Calculated properties

Ge(100)-(2×1):Cl with one Cl on each dimer atom, etch step (*Ge)GeCl3 → *GeCl + GeCl2(g) (GeCl2 leaving; once the site has reacted with 2 HCl), periodic surface cell, 1.28 nm² in area by HSE06-D3(BJ)//r²SCAN+rVV10 with a ωB97M-V cluster correction (remark: r2SCAN+rVV10 missed its lab check on barriers; includes the strain of a crowded layer) → activation barrier 1.05 eV, barrier for the reverse step, starting from the adsorbed products 1.02 eV
Mo [Im$\bar{3}$m], Al_Mo–Al_Mo defect pair, supercell size: 108 sites by r2SCAN (remark: not checked against measurements; may not be converged with the k-mesh; only an order of magnitude, with no vibrational entropy) → common logarithm of the equilibrium pair formation constant at 100 °C (pairs over the product of unbound solutes, each normalised per host atom, at infinite dilution) 1.5, common logarithm of the equilibrium pair formation constant at 400 °C (pairs over the product of unbound solutes, each normalised per host atom, at infinite dilution) 1.3
non-crystalline Al$_{2}$O$_{3}$ with 7.2 surface OH groups per square nanometer, reaction C4H10O3P* + H* → C4H10 + HO3P* at a full inhibitor layer of butylphosphonic acid (bound by BuPO3H2 + OH* → PC4H10O3* + H2O; 5.4 per nm²), 1.11 nm² of surface per supercell by rev-vdW-DF2//r²SCAN+rVV10 (remark: r2SCAN+rVV10 missed its lab check on layers' densities and losses; one patch of a glass that a learned potential made; other bonds change too; the slab has a lower form) → heat of reaction at the DFT energy level (ΔE), to adsorbed products -1.11 eV, energy change of reaction, with the gaseous product released from the surface -1.01 eV, energy required to desorb the gaseous product 0.10 eV
oxidative attack by H$_{2}$O$_{2}$ on the Si–H bond of SiF$_{3}$-H in water, reactants plus 3 explicit H2O, etchant conc. 1 M, multistep oxidative route by ωB97M-V/SMD//B3LYP-D4 (remark: this method missed its lab check; no saddle was found, so a constrained structure stands in for it) → E$_{elec}$ rel. to isolated reactants (TS1, Si-O formation/H transfer) -18.2 kJ/mol
β-Si$_{3}$N$_{4}$ [P6$_{3}$/m], As interstitial, q = +2, S = 1/2, no electron-phonon scattering, defect density 1e20 cm⁻³, orientational average by HSE06 (partly with r²SCAN force constants) + T-matrix and Boltzmann transport (remark: the same calculation in r2SCAN missed its lab check on dopants that give free carriers; the defect's scattering is probably a little low; leaves out scattering by the defect's spin or reorientation; this method makes the pure crystal's conductivity far too high; rough, as an atom is too loosely held to be harmonic) → lattice contribution to thermal conductivity at 300 K including boundary scattering with L$_{b}$ = 20 nm 20.9 W m⁻¹ K⁻¹, lattice contribution to thermal conductivity at 300 K including boundary scattering with L$_{b}$ = 100 nm 46.5 W m⁻¹ K⁻¹, lattice contribution to thermal conductivity at 300 K including boundary scattering with L$_{b}$ = 1000 nm 86.0 W m⁻¹ K⁻¹
monoclinic ZrO$_{2}$ [P2$_{1}$/c], Ge on the Zr site, charge -1, spin 1/2, about C1 symmetry, nucleus: O with 1 Ge at 1.87 Å and 2 Zr at 2.11 to 2.12 Å, 1.87 Å from the atom with the most spin by DD-PBE0 on HSE06 geometries (remark: this charge is never the stable one) → isotropic hyperfine parameter a for ¹⁷O -21.2 MHz, anisotropic part b of the ¹⁷O hyperfine interaction (A∥ = a$_{iso}$ + 2b) -10.1 MHz, e²qQ/h for ¹⁷O -3.16 MHz, spin density integrated over the atom's Voronoi cell 0.059 electrons
[Cu(C$_{6}$H$_{15}$NO$_{3}$)(H$_{2}$O)]⁺(aq), roughly tetrahedral, singlet, ligand bound by 2 alcohol OH and 1 amine N, protonated at alcohol O and coordinated alcohol O ×2; ligand, in any protonation state: triethanolamine by ωB97M-V/SMD//B3LYP-D4 with no outer waters → Cu–ligand Wiberg bond order (amine N donor) 0.12, lowest Wiberg bond order from Cu to the ligand's alcohol OH 0.08, highest Wiberg bond order from Cu to the ligand's alcohol OH 0.09, Cu–OH₂ bond order (Wiberg) 0.15
pseudomorphic Al$_{0.25}$Ga$_{0.75}$N/GaN(0001), Ga atom (bonded to 4 N at 1.89 to 2.32 Å and 1 H at 1.94 Å; bonded to the added H; 6.0 Å into the Al0.25Ga0.75N from the interface at the Ga face (0001) of GaN) at interstitial H (charge +1; 4.9 Å into the Al0.25Ga0.75N from the interface at the N face (000-1) of GaN) in a stack by HSE06 ΔSCF (remark: atoms' shifts narrowly missed their lab check; one small model of the interface; the alloy is an ordered stand-in; includes this model's interface dipole) → Ga 2p core-level shift relative to the mean binding energy inside defect-free GaN 1.22 eV
AlH$_{2}$Cl* on Al/Rh-terminated RhAl(110) by RPBE//rev-vdW-DF2 (remark: the same calculation in rev-vdW-DF2 missed its lab check) → E$_{ads}$ (negative if bound) -2.59 eV, formation energy referenced to solid Al and gas-phase HCl and H$_{2}$ -2.79 eV
amorphous multicomponent oxide with In, Ga and Zn cations in a mole ratio of 3:1:2, O atom (bonded to 2 In and 1 Zn at 1.95 to 2.08 Å), defect-free quenched configuration #7 by LAK on r²SCAN geometries (remark: such values missed their lab check; a learned potential made the glass) → electric quadrupole coupling constant C_Q of the O-17 nucleus 3.07 MHz
low-density non-crystalline InGaZnO$_{4}$ (mass density 4.75 g/cm³), O vacancy (charge +1; the missing O was bonded to 2 Ga and 1 Zn; nearest metals Ga at 1.7 Å, Ga at 1.9 Å, Zn at 2.3 Å, Ga at 3.6 Å and In at 3.8 Å) by r2SCAN (remark: not checked against measurements; a learned potential made the glass; this form is never the stable one in HSE06) → standard deviation of the full EPR spectrum due to In, Ga and H hyperfine splittings 53.8 mT, rms EPR linewidth ΔB$_{rms}$ (whole pattern, In, Ga and H hyperfine structure, top-contributing nucleus left out) 34.7 mT, spin-density participation ratio normalised to a cell of about 170 atoms 0.057
Si(110) surface with each topmost Si atom bonded to one H atom, etch step (*Si)(*SiH)2SiH + H(g) → (*SiH)2SiH2 + *Si• (H• breaking the Si-Si back bond), simulation box with 1.25 nm² in-plane area by r²SCAN+rVV10 (remark: this method missed its lab check on barriers; no saddle was found; semilocal DFT tends to lower or remove radicals' barriers) → barrier height above the first point on the reaction path 0.00 eV